Calculated properties

Crystal  Space group  Functional  CIELAB lightness L*  a* value  Colour coordinate b*  CIELAB chroma C*
NbRe  Pm-3m, no. 221  r²SCAN  80  3  4  5
IrPt3  R-3m, no. 166  r²SCAN  90  0.00  3  3
Pt6Cu5Sn  Immm, no. 71  r²SCAN  80  1  -1  1
Ca2AgGe3  Fmmm  r²SCAN  74  -3  -1  4
Sc2MgGa9  P4/mmm  r²SCAN  90  -1  0.00  1
Ca2ZnSb2  Ibam, no. 72  r²SCAN+rVV10  71  0.00  -2  2
Ti2GaC MAX phase  P63/mmc  r²SCAN  76  -1  3  3
Sc4GeTeSe2  P2/m, no. 10  r²SCAN  67  0.00  7  7
Ca4AlSn3  Pmm2, no. 25  r²SCAN  73  -5  -1  5
W2Mo  I4/mmm  r²SCAN  80  0.00  2  2
LaIrPtAl5  Imm2  r²SCAN  79  0.00  1  1
La8Cu2Au  C2/m, no. 12  r²SCAN  86  -2  4  5
BaRhIn  P21/c, no. 14  r²SCAN  76  1  2  2
Ru3PtAl4  R-3m, no. 166  r²SCAN  68  -4  -5  6
WBe12  I4/mmm, no. 139  r²SCAN  73  12  7  14
Sr2AgGa7  P-4m2, no. 115  r²SCAN  81  -3  1  3